Relaxed structures from a DFT study of these cases:
- an S vacancy with added 2 F near the interface of amorphous HfO2 on monolayer WS2
- an S vacancy near the interface of amorphous HfO2 on monolayer WS2

They can include metastable forms and reference structures, such as a clean host or a free molecule. Learned potentials proposed many of the starting structures, and made any amorphous part.

A periodic cell (F2H8Hf46O96S31W16, charge -2), relaxed in r2SCAN+rVV10:
199
Lattice="12.6808 0 0 0 10.9819 0 0 0 19.6542" pbc="T T T"
S 2.041 9.675 1.258
S 0.403 1.513 1.361
S 3.676 1.541 1.374
S 2.096 4.217 1.411
S 0.465 6.945 1.37
S 3.688 6.977 1.384
S 11.505 9.78 1.411
S 11.547 4.237 1.474
S 5.269 4.262 1.474
S 9.967 7.003 1.509
S 6.86 7.07 1.532
S 5.255 9.844 1.478
S 8.376 9.825 1.532
S 6.818 1.52 1.561
S 9.957 1.554 1.555
S 8.408 4.281 1.556
W 2.054 0.531 2.755
W 2.086 6.068 2.94
W 0.471 8.811 2.883
W 3.613 8.845 2.912
W 11.593 0.607 3.017
W 0.508 3.31 2.98
W 3.688 3.325 3
W 5.241 6.119 3.017
W 11.595 6.084 3.01
W 9.983 8.849 3.034
W 8.418 0.634 3.132
W 5.132 0.673 3.062
W 6.819 3.372 3.098
W 10.004 3.368 3.111
W 8.406 6.116 3.103
W 6.786 8.894 3.068
S 2.043 9.784 4.419
S 0.66 1.456 4.486
F 4.031 1.888 4.469
S 2.093 4.236 4.532
S 0.537 7.02 4.495
S 3.616 7.044 4.514
S 11.63 9.72 4.518
S 5.202 4.318 4.594
S 11.66 4.27 4.595
S 10.037 7.023 4.619
S 6.779 7.058 4.62
S 8.391 9.743 4.623
S 5.114 9.795 4.578
S 6.765 1.53 4.656
S 10.073 1.522 4.685
S 8.404 4.289 4.681
F 3.33 0.268 6.183
H 9.007 10.075 6.712
H 11.425 7.5 7.02
H 9.165 3.381 7.184
O 12.181 10.669 7.251
O 12.256 2.54 7.366
O 12.309 7.535 7.407
O 9.445 10.625 7.371
Hf 10.93 1.145 7.498
O 2.921 2.506 7.454
H 6.508 5.395 7.471
O 7.005 6.226 7.58
O 1.717 4.82 7.677
O 3.875 6.46 7.738
O 9.114 2.769 7.938
O 5.597 3.832 7.864
O 4.584 9.675 7.905
O 2.16 9.672 8.002
Hf 3.363 0.547 8.088
O 5.443 1.043 8.255
Hf 3.772 4.509 8.298
Hf 1.209 2.9 8.423
O 11.201 4.95 8.365
Hf 0.248 9.303 8.409
O 7.8 8.904 8.524
Hf 0.276 5.847 8.604
Hf 6.856 2.541 8.679
Hf 3.495 8.128 8.654
Hf 6.215 10.149 8.887
O 1.504 7.486 9.118
O 1.335 1.056 9.18
O 7.76 0.618 9.274
Hf 7.444 6.95 9.308
O 10.693 0.689 9.413
Hf 9.346 9.987 9.424
O 9.369 6.401 9.485
O 10.952 8.8 9.481
O 7.722 4.395 9.611
O 5.564 7.99 9.636
Hf 9.844 4.355 9.66
O 3.127 3.175 9.786
O 0.745 4.263 9.929
O 4.008 5.451 10.233
O 3.427 0.097 10.266
O 0.671 9.716 10.379
O 12.426 6.528 10.534
O 6.214 2.491 10.554
O 11.365 3.147 10.623
O 3.302 8.233 10.786
O 6.059 10.515 10.822
O 8.68 8.49 10.905
O 8.82 2.607 11.023
Hf 10.46 7.316 10.995
Hf 1.501 0.519 11.113
O 6.764 6.169 11.183
Hf 1.115 7.957 11.203
Hf 10.591 1.498 11.32
Hf 4.875 6.914 11.315
O 9.15 10.875 11.342
Hf 7.379 1.014 11.44
O 10.495 5.293 11.432
Hf 3.256 3.982 11.568
Hf 7.115 4.106 11.601
Hf 12.442 4.643 11.688
Hf 4.271 10.14 11.826
O 1.764 5.351 12.036
O 12.325 0.727 12.193
O 2.057 2.251 12.156
O 11.891 8.258 12.187
O 5.197 4.167 12.399
O 5.465 8.56 12.526
O 2.306 10.209 12.481
Hf 8.526 9.255 12.802
O 9.552 7.352 13.045
O 4.778 0.568 13.066
O 7.148 2.37 13.067
O 8.468 4.634 13.082
O 1.791 7.84 13.055
O 4.029 6.471 13.179
O 7.392 10.825 13.203
O 10.084 1.662 13.309
O 12.562 3.541 13.425
O 10.216 9.8 13.57
O 12.45 6.119 13.696
O 3.064 3.977 13.773
Hf 2.06 6.036 14.034
Hf 11.463 0.332 14.141
Hf 11.333 7.91 14.11
Hf 1.6 2.549 14.172
Hf 8.817 2.967 14.309
O 6.302 5.923 14.268
Hf 8.333 6.245 14.439
Hf 5.287 7.705 14.358
O 7.46 8.274 14.431
Hf 1.883 9.421 14.393
Hf 6.144 0.847 14.45
Hf 4.924 4.435 14.519
O 12.531 9.562 14.584
O 2.014 0.504 14.698
O 3.822 9.048 14.876
O 5.069 2.458 15.179
Hf 11.84 4.739 15.216
O 10.268 6.124 15.188
O 0.047 1.709 15.376
O 1.215 4.536 15.373
O 1.617 7.506 15.404
O 7.802 1.732 15.548
O 10.463 3.22 15.499
O 3.714 5.81 15.532
O 8.09 4.483 15.551
O 5.979 10.26 15.685
O 10.48 0.489 15.83
O 10.218 8.662 15.915
O 2.553 2.561 16.148
O 5.518 7.766 16.393
O 12.265 6.497 16.466
O 8.138 6.901 16.537
O 5.568 4.456 16.641
Hf 7.344 8.851 16.61
Hf 1.572 0.682 16.744
O 1.927 9.638 16.668
Hf 4.178 9.475 16.876
Hf 11.508 2.043 17.063
Hf 4.511 2.421 17.145
O 12.106 4.04 17.201
Hf 10.458 7.075 17.156
O 8.368 10.46 17.18
O 3.625 0.492 17.333
Hf 1.515 3.952 17.337
Hf 1.115 7.7 17.287
O 12.365 0.088 17.447
Hf 7.485 5.018 17.369
Hf 10.56 10.14 17.393
Hf 8.023 1.491 17.505
Hf 4.079 5.962 17.506
O 3.341 7.889 17.825
O 6.085 1.511 17.923
O 1.913 5.896 17.893
O 0.841 2.176 18.033
O 11.916 8.433 17.953
O 3.532 3.967 18.096
O 10.028 1.219 18.201
O 8.108 3.37 18.152
O 5.948 9.389 18.168
O 9.459 5.596 18.254
O 9.317 8.496 18.346
O 5.941 6.033 18.539
H 6.133 10.238 18.596
H 9.855 4.821 18.669
H 6.137 6.745 19.166
H 9.289 8.297 19.289

A periodic cell (F2H8Hf46O96S31W16, charge -1, net moment 1 μB), relaxed in r2SCAN+rVV10:
199
Lattice="12.6808 0 0 0 10.9819 0 0 0 19.6542" pbc="T T T"
S 2.33 9.639 1.328
S 0.687 1.464 1.405
S 2.365 4.183 1.442
S 0.751 6.902 1.409
S 3.953 6.948 1.433
S 11.809 9.722 1.437
S 3.932 1.463 1.454
S 7.122 1.466 1.515
S 5.54 4.217 1.46
S 8.705 4.214 1.54
S 11.848 4.182 1.496
S 10.264 6.941 1.499
S 7.132 6.99 1.507
S 5.534 9.766 1.491
S 8.664 9.752 1.53
S 10.254 1.484 1.558
W 2.273 0.482 2.856
W 0.754 8.753 2.934
W 0.794 3.263 3.029
W 3.964 3.304 2.997
W 2.359 6.021 2.986
W 11.876 6.028 3.032
W 5.526 6.054 3.025
W 3.915 8.807 2.977
W 10.273 8.784 3.036
W 11.87 0.544 3.052
W 5.509 0.598 3.05
W 8.684 0.571 3.117
W 7.1 3.305 3.072
W 10.288 3.306 3.111
W 8.688 6.054 3.083
W 7.071 8.813 3.065
F 4.22 1.702 4.314
S 0.803 6.958 4.546
S 2.311 9.706 4.483
S 11.896 9.657 4.55
S 0.876 1.418 4.561
S 2.389 4.186 4.571
S 5.494 4.237 4.596
S 11.922 4.217 4.62
S 3.917 6.981 4.551
S 7.075 6.982 4.618
S 10.3 6.959 4.616
S 5.444 9.746 4.602
S 8.677 9.674 4.609
S 7.069 1.484 4.657
S 10.315 1.459 4.674
S 8.678 4.229 4.659
F 3.443 0.317 6.157
H 9.008 10.078 6.728
H 11.319 7.509 7.044
H 9.113 3.404 7.194
O 12.065 10.675 7.24
O 12.188 2.551 7.332
O 2.822 2.5 7.432
O 12.223 7.551 7.378
O 9.325 10.704 7.386
Hf 10.851 1.174 7.543
H 6.411 5.404 7.489
O 6.903 6.243 7.575
O 1.632 4.832 7.656
O 3.781 6.485 7.73
O 9.05 2.781 7.938
O 5.502 3.846 7.856
O 4.504 9.687 7.904
O 2.071 9.708 7.951
Hf 3.288 0.561 8.079
O 5.362 1.06 8.261
Hf 3.683 4.536 8.3
O 11.112 4.968 8.349
Hf 1.125 2.913 8.418
Hf 0.161 9.318 8.398
O 7.721 8.925 8.518
Hf 0.19 5.862 8.591
Hf 3.404 8.153 8.646
Hf 6.767 2.559 8.689
Hf 6.135 10.167 8.887
O 1.41 7.517 9.093
O 1.23 1.07 9.174
O 7.675 0.645 9.287
Hf 7.357 6.972 9.302
O 10.627 0.696 9.446
Hf 9.26 10.012 9.437
O 9.281 6.419 9.476
O 10.862 8.815 9.461
O 7.636 4.408 9.603
O 5.479 8.008 9.631
Hf 9.758 4.378 9.656
O 3.031 3.192 9.769
O 0.655 4.285 9.913
O 3.336 0.113 10.248
O 3.923 5.462 10.225
O 0.583 9.732 10.363
O 12.341 6.547 10.52
O 6.121 2.513 10.559
O 11.277 3.166 10.614
O 3.21 8.246 10.772
O 5.972 10.532 10.82
O 8.596 8.511 10.899
O 8.729 2.631 11.034
Hf 10.374 7.334 10.987
Hf 1.404 0.536 11.106
O 6.678 6.187 11.176
Hf 1.025 7.975 11.192
Hf 10.5 1.528 11.338
Hf 4.786 6.931 11.306
Hf 7.287 1.034 11.445
O 10.408 5.313 11.425
O 9.062 10.897 11.351
Hf 3.171 3.99 11.562
Hf 7.03 4.128 11.601
Hf 12.355 4.661 11.68
Hf 4.181 10.162 11.817
O 1.679 5.358 12.024
O 1.967 2.266 12.145
O 12.237 0.745 12.202
O 11.801 8.278 12.178
O 5.11 4.187 12.397
O 5.366 8.578 12.518
O 2.215 10.223 12.469
Hf 8.439 9.274 12.799
O 9.46 7.37 13.041
O 1.699 7.853 13.043
O 4.686 0.592 13.056
O 7.054 2.39 13.074
O 8.377 4.652 13.089
O 3.938 6.484 13.172
O 7.3 10.842 13.205
O 9.99 1.679 13.323
O 12.467 3.552 13.415
O 10.127 9.814 13.574
O 12.358 6.132 13.68
O 2.975 3.986 13.765
Hf 1.97 6.049 14.02
Hf 11.373 0.345 14.144
Hf 11.243 7.925 14.102
Hf 1.506 2.561 14.162
Hf 8.72 2.986 14.318
O 6.209 5.94 14.271
Hf 5.19 7.721 14.347
Hf 6.051 0.87 14.443
Hf 8.24 6.265 14.438
O 7.364 8.296 14.424
Hf 1.791 9.435 14.38
Hf 4.833 4.449 14.512
O 12.441 9.574 14.587
O 1.917 0.518 14.693
O 3.73 9.07 14.868
O 4.981 2.48 15.184
Hf 11.747 4.755 15.201
O 10.175 6.142 15.184
O 12.634 1.724 15.378
O 1.122 4.547 15.358
O 1.537 7.519 15.391
O 10.369 3.24 15.502
O 3.618 5.819 15.525
O 7.703 1.754 15.562
O 7.999 4.506 15.562
O 5.882 10.289 15.686
O 10.383 0.507 15.834
O 10.126 8.681 15.918
O 2.459 2.572 16.144
O 12.178 6.517 16.444
O 5.422 7.788 16.384
O 8.042 6.932 16.538
Hf 7.244 8.882 16.585
Hf 1.473 0.697 16.74
O 5.473 4.481 16.656
O 1.834 9.652 16.665
Hf 4.075 9.489 16.867
Hf 11.41 2.065 17.06
Hf 4.417 2.43 17.143
O 12.014 4.062 17.194
Hf 10.372 7.088 17.15
O 8.269 10.476 17.209
O 3.525 0.507 17.34
Hf 1.419 3.965 17.319
Hf 1.027 7.71 17.27
Hf 7.382 5.051 17.369
Hf 10.464 10.154 17.383
O 12.265 0.108 17.457
Hf 7.923 1.518 17.518
Hf 3.984 5.97 17.494
O 3.249 7.9 17.831
O 1.822 5.902 17.891
O 5.982 1.522 17.955
O 0.743 2.197 18.037
O 11.84 8.44 17.954
O 3.439 3.972 18.101
O 9.924 1.261 18.206
O 7.978 3.402 18.177
O 5.846 9.412 18.161
O 9.367 5.613 18.253
O 9.256 8.502 18.357
O 5.843 6.104 18.548
H 6.037 10.282 18.542
H 9.757 4.816 18.628
H 6.023 6.935 19.005
H 9.246 8.309 19.3

A periodic cell (F2H8Hf46O96S31W16, charge -1, net moment 1 μB), relaxed in r2SCAN+rVV10:
199
Lattice="12.6808 0 0 0 10.9819 0 0 0 19.6542" pbc="T T T"
S 4.221 1.396 1.439
S 7.45 1.411 1.4
S 2.609 4.147 1.443
S 5.777 4.143 1.435
S 1.031 6.888 1.433
S 4.198 6.893 1.448
S 5.813 9.584 1.408
S 2.613 9.677 1.426
S 1.04 1.38 1.473
S 10.581 1.411 1.522
S 8.983 4.134 1.499
S 12.134 4.131 1.479
S 7.396 6.875 1.462
S 10.552 6.88 1.467
S 8.973 9.661 1.496
S 12.126 9.666 1.451
W 5.863 0.441 2.882
W 2.629 0.508 3.011
W 8.967 0.504 3.046
W 1.052 3.221 3.04
W 4.184 3.242 2.98
W 7.356 3.216 3.012
W 2.619 5.978 3.005
W 5.789 5.967 3.01
W 8.962 5.973 3.04
W 12.147 5.975 3.026
W 1.043 8.722 2.984
W 4.203 8.743 2.991
W 7.362 8.707 3.014
W 10.567 8.714 3.019
W 12.156 0.48 3.068
W 10.565 3.237 3.076
F 3.959 1.622 4.266
S 2.617 9.636 4.54
S 1.085 1.391 4.614
S 7.294 1.387 4.566
S 10.547 1.395 4.638
S 5.758 4.121 4.566
S 8.933 4.141 4.605
S 2.645 4.156 4.58
S 12.165 4.164 4.614
S 1.061 6.904 4.571
S 4.207 6.91 4.56
S 7.357 6.892 4.586
S 10.554 6.887 4.589
S 8.954 9.611 4.557
S 12.161 9.602 4.574
S 5.762 9.693 4.551
F 3.495 0.351 6.2
H 9 10.092 6.706
H 11.275 7.526 7.001
H 9.042 3.423 7.185
O 11.958 10.678 7.235
O 12.113 2.563 7.321
O 2.722 2.503 7.432
O 12.169 7.569 7.362
O 9.213 10.752 7.375
Hf 10.767 1.194 7.543
H 6.313 5.432 7.473
O 1.547 4.843 7.648
O 6.802 6.271 7.564
O 3.689 6.507 7.725
O 8.975 2.805 7.933
O 5.409 3.864 7.851
O 1.988 9.74 7.943
O 4.422 9.703 7.926
Hf 3.21 0.587 8.105
O 5.281 1.084 8.284
Hf 3.595 4.559 8.296
O 11.037 4.987 8.345
Hf 1.035 2.929 8.423
Hf 0.081 9.338 8.397
O 7.641 8.941 8.518
Hf 0.111 5.882 8.586
Hf 3.321 8.171 8.65
Hf 6.681 2.583 8.688
Hf 6.058 10.188 8.886
O 1.327 7.542 9.093
O 1.13 1.089 9.185
O 7.596 0.67 9.289
Hf 7.268 6.988 9.294
O 10.545 0.715 9.446
O 10.778 8.834 9.448
Hf 9.176 10.035 9.431
O 9.196 6.439 9.466
O 7.55 4.432 9.596
Hf 9.674 4.4 9.649
O 5.396 8.017 9.634
O 2.955 3.206 9.765
O 0.581 4.31 9.915
O 3.829 5.487 10.22
O 3.248 0.14 10.258
O 0.5 9.749 10.363
O 12.255 6.568 10.513
O 6.037 2.537 10.558
O 11.196 3.188 10.606
O 3.127 8.267 10.776
O 5.889 10.551 10.82
O 8.515 8.535 10.894
O 8.645 2.656 11.027
Hf 10.287 7.356 10.979
Hf 1.314 0.555 11.114
O 6.596 6.206 11.175
Hf 0.94 7.992 11.192
Hf 10.412 1.553 11.335
Hf 4.703 6.947 11.31
O 8.977 10.919 11.346
Hf 7.203 1.056 11.442
O 10.322 5.335 11.418
Hf 3.079 4.012 11.556
Hf 6.944 4.15 11.598
Hf 12.269 4.684 11.677
Hf 4.096 10.181 11.819
O 1.591 5.386 12.024
O 1.876 2.29 12.144
O 12.149 0.767 12.202
O 11.713 8.298 12.172
O 5.019 4.217 12.389
O 5.285 8.598 12.515
O 2.13 10.243 12.472
Hf 8.351 9.296 12.794
O 9.371 7.392 13.034
O 1.605 7.875 13.046
O 4.6 0.614 13.055
O 6.965 2.414 13.07
O 8.291 4.671 13.083
O 3.848 6.513 13.176
O 7.218 10.868 13.203
O 9.902 1.702 13.318
O 12.376 3.574 13.411
O 10.041 9.837 13.564
O 12.268 6.152 13.675
O 2.884 4.009 13.761
Hf 1.881 6.072 14.02
Hf 11.284 0.367 14.139
Hf 11.152 7.946 14.094
Hf 1.415 2.585 14.161
Hf 8.627 3.005 14.319
O 6.117 5.966 14.264
Hf 5.108 7.752 14.349
Hf 5.965 0.893 14.442
Hf 8.149 6.286 14.427
O 7.278 8.32 14.42
Hf 1.697 9.457 14.381
Hf 4.742 4.476 14.508
O 12.347 9.594 14.587
O 1.819 0.54 14.692
O 3.634 9.087 14.866
O 4.886 2.503 15.18
Hf 11.655 4.776 15.195
O 10.084 6.161 15.175
O 12.541 1.749 15.379
O 1.029 4.57 15.356
O 1.444 7.541 15.395
O 10.277 3.263 15.5
O 3.523 5.84 15.524
O 7.605 1.786 15.57
O 7.903 4.525 15.552
O 5.791 10.301 15.664
O 10.288 0.534 15.825
O 10.023 8.704 15.901
O 2.36 2.592 16.144
O 12.079 6.546 16.438
O 5.334 7.811 16.389
O 7.946 6.943 16.512
O 5.378 4.506 16.65
Hf 7.163 8.905 16.587
Hf 1.371 0.719 16.74
O 1.731 9.673 16.668
Hf 3.98 9.51 16.863
Hf 11.312 2.091 17.059
Hf 4.32 2.452 17.135
Hf 10.265 7.107 17.138
O 11.919 4.089 17.19
O 8.171 10.523 17.185
O 3.429 0.529 17.331
Hf 1.322 3.987 17.317
Hf 0.921 7.734 17.267
Hf 7.286 5.079 17.358
Hf 10.353 10.181 17.363
O 12.16 0.13 17.453
Hf 7.825 1.556 17.533
Hf 3.891 5.995 17.489
O 3.155 7.923 17.836
O 1.722 5.926 17.885
O 5.88 1.545 17.962
O 0.642 2.219 18.041
O 11.71 8.462 17.954
O 3.344 3.998 18.089
O 5.744 9.483 18.134
O 9.825 1.292 18.205
O 7.88 3.439 18.183
O 9.265 5.644 18.249
O 9.08 8.512 18.287
O 5.76 6.128 18.541
H 5.922 10.379 18.467
H 9.644 4.849 18.641
H 5.933 6.948 19.018
H 8.982 8.385 19.236

A periodic cell (F2H8Hf46O96S31W16, charge -1, net moment 1 μB), relaxed in r2SCAN+rVV10:
199
Lattice="12.6808 0 0 0 10.9819 0 0 0 19.6542" pbc="T T T"
S 4.168 1.4 1.429
S 7.398 1.415 1.399
S 2.552 4.15 1.431
S 5.726 4.146 1.429
S 0.973 6.892 1.423
S 4.146 6.896 1.436
S 5.757 9.59 1.401
S 2.556 9.681 1.416
S 12.066 9.671 1.445
S 0.982 1.384 1.466
S 10.523 1.416 1.523
S 8.928 4.139 1.499
S 12.075 4.135 1.474
S 7.345 6.88 1.459
S 10.494 6.884 1.465
S 8.915 9.667 1.492
W 5.808 0.445 2.877
W 2.574 0.512 3.001
W 8.911 0.508 3.047
W 0.997 3.225 3.031
W 4.128 3.247 2.97
W 7.301 3.221 3.011
W 2.565 5.981 2.992
W 5.734 5.971 3.003
W 8.907 5.978 3.04
W 12.092 5.98 3.02
W 0.986 8.726 2.974
W 4.147 8.747 2.981
W 7.304 8.711 3.009
W 10.51 8.719 3.015
W 12.101 0.484 3.064
W 10.509 3.241 3.076
F 3.9 1.629 4.257
S 4.149 6.915 4.549
S 2.561 9.641 4.53
S 5.703 9.696 4.544
S 1.033 1.395 4.606
S 7.236 1.39 4.565
S 10.496 1.398 4.638
S 5.699 4.125 4.56
S 8.876 4.146 4.606
S 2.59 4.161 4.569
S 12.112 4.169 4.609
S 1.009 6.908 4.56
S 7.299 6.897 4.582
S 10.501 6.892 4.587
S 8.895 9.614 4.555
S 12.106 9.604 4.567
F 3.509 0.33 6.188
H 9.005 10.082 6.702
H 11.288 7.516 7.004
H 9.063 3.411 7.179
O 11.985 10.671 7.231
O 12.133 2.552 7.315
O 2.745 2.491 7.424
O 12.185 7.558 7.358
O 9.242 10.734 7.371
Hf 10.788 1.182 7.537
H 6.337 5.419 7.469
O 1.57 4.832 7.642
O 6.827 6.258 7.56
O 3.713 6.494 7.719
O 5.432 3.852 7.845
O 8.997 2.792 7.927
O 2.01 9.726 7.937
O 4.445 9.69 7.919
Hf 3.232 0.573 8.094
O 5.304 1.071 8.275
Hf 3.618 4.547 8.29
O 11.058 4.975 8.338
Hf 1.059 2.917 8.415
Hf 0.103 9.327 8.391
O 7.663 8.93 8.511
Hf 0.133 5.87 8.579
Hf 3.343 8.159 8.644
Hf 6.704 2.57 8.681
Hf 6.08 10.176 8.88
O 1.349 7.529 9.086
O 1.154 1.077 9.178
O 7.618 0.658 9.282
Hf 7.291 6.976 9.289
O 10.567 0.704 9.439
O 10.801 8.822 9.444
Hf 9.199 10.022 9.426
O 9.219 6.427 9.461
O 7.573 4.42 9.59
Hf 9.697 4.388 9.643
O 5.418 8.005 9.628
O 2.976 3.195 9.758
O 0.603 4.298 9.908
O 3.272 0.127 10.249
O 3.852 5.474 10.214
O 0.523 9.737 10.357
O 12.277 6.556 10.507
O 6.06 2.525 10.551
O 11.219 3.176 10.6
O 3.149 8.254 10.769
O 5.912 10.539 10.813
O 8.537 8.522 10.888
O 8.668 2.644 11.021
Hf 10.31 7.344 10.973
Hf 1.337 0.543 11.107
O 6.619 6.194 11.169
Hf 0.963 7.979 11.185
Hf 10.435 1.541 11.328
Hf 4.726 6.935 11.304
O 9 10.907 11.34
Hf 7.225 1.044 11.436
O 10.344 5.323 11.412
Hf 3.102 4 11.55
Hf 6.967 4.138 11.592
Hf 12.292 4.672 11.67
Hf 4.119 10.169 11.812
O 1.614 5.374 12.016
O 1.9 2.278 12.137
O 12.172 0.755 12.195
O 11.737 8.285 12.166
O 5.042 4.204 12.383
O 5.307 8.586 12.509
O 2.153 10.232 12.466
Hf 8.374 9.285 12.788
O 4.623 0.603 13.047
O 9.394 7.38 13.028
O 1.629 7.864 13.039
O 6.989 2.402 13.064
O 8.314 4.659 13.077
O 3.871 6.5 13.169
O 7.241 10.856 13.197
O 9.925 1.69 13.312
O 12.4 3.562 13.405
O 10.064 9.825 13.558
O 12.291 6.141 13.668
O 2.907 3.998 13.755
Hf 1.904 6.061 14.014
Hf 11.307 0.356 14.132
Hf 11.175 7.934 14.089
Hf 1.438 2.573 14.154
Hf 8.651 2.993 14.312
O 6.141 5.954 14.258
Hf 5.13 7.74 14.342
Hf 5.988 0.881 14.435
Hf 8.172 6.274 14.422
O 7.301 8.308 14.413
Hf 1.721 9.446 14.374
Hf 4.765 4.464 14.502
O 12.37 9.582 14.581
O 1.843 0.528 14.686
O 3.658 9.076 14.86
O 4.909 2.491 15.173
Hf 11.678 4.765 15.189
O 10.107 6.149 15.169
O 1.053 4.558 15.35
O 12.564 1.737 15.372
O 1.468 7.529 15.387
O 10.3 3.251 15.493
O 7.927 4.514 15.547
O 3.546 5.829 15.518
O 7.628 1.773 15.563
O 5.814 10.29 15.658
O 10.312 0.522 15.819
O 10.046 8.692 15.896
O 2.383 2.581 16.137
O 12.103 6.534 16.432
O 5.357 7.8 16.381
O 7.97 6.932 16.508
O 5.401 4.494 16.644
Hf 7.186 8.893 16.579
Hf 1.395 0.707 16.733
O 1.755 9.662 16.661
Hf 4.004 9.499 16.856
Hf 11.335 2.08 17.052
Hf 4.343 2.441 17.129
Hf 10.29 7.095 17.133
O 11.942 4.077 17.184
O 8.194 10.51 17.18
O 3.452 0.518 17.325
Hf 1.345 3.976 17.311
Hf 0.945 7.722 17.261
O 12.184 0.119 17.448
Hf 7.309 5.068 17.353
Hf 10.377 10.169 17.357
Hf 7.847 1.543 17.525
Hf 3.913 5.984 17.483
O 3.178 7.912 17.828
O 1.746 5.915 17.88
O 11.738 8.45 17.948
O 5.903 1.532 17.955
O 0.666 2.208 18.034
O 3.367 3.986 18.084
O 5.77 9.468 18.128
O 9.847 1.281 18.197
O 7.901 3.426 18.175
O 9.289 5.631 18.243
O 9.112 8.502 18.287
O 5.779 6.116 18.535
H 5.948 10.362 18.464
H 9.671 4.837 18.633
H 5.954 6.937 19.011
H 9.015 8.373 19.235
